Calculated properties

We ran vdW-DF-cx on KRb3Cd2Cl4Br4 in Amm2 (remark: doubtful: it includes the strain energy of another functional's geometry) and found that its energy of mixing from Rb2CdCl2Br2 and K2CdCl2Br2 in the I4/mmm structure is 0.611 meV/atom.